Calculated properties

When HfZrO2 in P321 is calculated with HSE, the enthalpy of formation is -2.72 eV atom⁻¹.
We ran optB88-vdW on monoclinic Sn4GeSSe9 in Cm (remark: doubtful: it includes the strain energy of another functional's geometry) and found that its enthalpy of formation is -0.25 eV atom⁻¹.
When an isolated sheet of orthorhombic ordered ZrS1.5Se0.5 in Pmn21 (1 layer) is calculated with mBEEF (remark: doubtful: it includes the strain energy of another functional's geometry), the enthalpy of formation is -1.65 eV atom⁻¹.
We ran r²SCAN on tetragonal FeCo5 in P4/mmm and found that its enthalpy of formation is -0.03 eV atom⁻¹.
We ran r²SCAN-L on Ta2MoN3 in P-62m (remark: doubtful: it includes the strain energy of another functional's geometry) and found that its enthalpy of formation is -1.01 eV atom⁻¹.
We ran optPBE-vdW on rhombohedral AuGaS2 in R-3m (remark: doubtful: it includes the strain energy of another functional's geometry) and found that its enthalpy of formation is -0.48 eV atom⁻¹.
We ran r²SCAN on Ca4IrPt in C2/c and found that its enthalpy of formation is -0.59 eV atom⁻¹.
We ran GGA-PBEsol on tetragonal Sc2ZrIn in I-4m2 and found that its enthalpy of formation is -0.28 eV atom⁻¹.